First-principles data

| Compound | Space group | Functional | Result |
|---|---|---|---|
| Au5Ag6Sb | C2/m | DFT (r2SCAN) | average Bader volume of Ag 16.7 Å3; average Bader volume of Au 19.2 Å3; average Bader volume of Sb 19.8 Å3 |
| Rb2MoO3(SeO3) | Pnma | DFT (r2SCAN) | average Bader volume of Rb 25.3 Å3; average Bader volume of Mo 9.2 Å3; average Bader volume of Se 17.7 Å3; average Bader volume of O 16.2 Å3 |